Calculated properties

compound, system, functional, remark, ΔH(298 K) relative to separated reactants [kJ/mol]
reactant complex of the gas-phase abstraction Sc(Me-amd)3 + CH3 → Sc(CH3NC(CH3)NCH2)(Me-amd)2 + CH4, "doublet; Me-amd: N,N'-dimethylacetamidinate", PBE0-D3(BJ)//ωB97X-D3(BJ), not checked against measurements, -10.8
pre-reaction complex of the gas-phase ligand exchange RhCl3 + SiH2Cl2 → RhHCl2 + SiHCl3, singlet, ωB97M-V//ωB97X-D3(BJ), not checked against measurements; a ground state's spin is unsure, -63.2
pre-reaction complex of the gas-phase ligand exchange WO(C2H5)F3 + Zn(C2H5)2 → WO(C2H5)2F2 + Zn(C2H5)F, singlet, PW6B95-D3(BJ)//ωB97X-D3(BJ), not checked against measurements, -24.1
reactant complex of the gas-phase silylation Sc(N(CH3)2)3 + SiH4 → Sc(N(CH3)2)2(SiH3) + HN(CH3)2, singlet, r2SCAN-D4//ωB97X-D3(BJ), not checked against measurements, -35.9
pre-reactive complex for the protonolysis reaction PtF6 + H2O2 → Pt(OOH)F5 + HF in the gas phase, triplet, PW6B95-D3(BJ)//ωB97X-D3(BJ), not checked against measurements; strong spin-orbit coupling is left out, -219.0
pre-reactive complex for the protonolysis reaction RuF5 + HBr → RuBrF4 + HF in the gas phase, quartet, r2SCAN-D4//ωB97X-D3(BJ), not checked against measurements, -80.6
pre-reaction complex of the gas-phase ligand exchange SiH3I + AlH3 → SiH4 + AlH2I, singlet, PW6B95-D3(BJ)//ωB97X-D3(BJ), not checked against measurements, -37.3
product complex (PC) for the ligand exchange NiCl2(g) + In(CH3)3(g) → Ni(CH3)Cl(g) + In(CH3)2Cl(g), triplet, PBE0-D3(BJ)//ωB97X-D3(BJ), not checked against measurements, -153.3